With DFT-r2SCAN, we obtain for orthorhombic Pb2SnSeTe2 (Imm2) (+1.6% equibiaxial strain in (010), other strain components zero) an average nearest-neighbor distance ⟨dNN⟩ of 3.066 Å, a shortest Sn–neighbor distance in the first coordination shell of 3.079 Å and a longest Sn–X distance (X = first-shell neighbor) of 3.290 Å.
Calculations on monoclinic Mg4Ni3 (C2/m) (-4.5% equibiaxial strain in (001), other strain components zero) with DFT-PBEsol yield an average nearest-neighbor distance ⟨dNN⟩ of 2.421 Å, a shortest Ni–neighbor distance in the first coordination shell of 2.305 Å and a longest Ni–X distance (X = first-shell neighbor) of 2.641 Å.
Calculations on Mg2TiHfO6 (R3) (on the lattice of Mg2TiGeO6) with DFT-PBEsol yield an average nearest-neighbor distance ⟨dNN⟩ of 1.925 Å and a ⟨dNN⟩ (Hf site, 6-fold coordination) of 2.058 Å.
Calculations on an ultrathin sheet of Bi2InSbS6 with DFT-r2SCAN yield an average nearest-neighbor distance ⟨dNN⟩ of 2.636 Å, a vertical distance between the top and bottom atoms of 6.449 Å, a unit cell dimension a of 3.927 Å, a unit-cell edge length b of 6.942 Å and a first-shell ⟨d⟩ at the S site of 2.803 Å.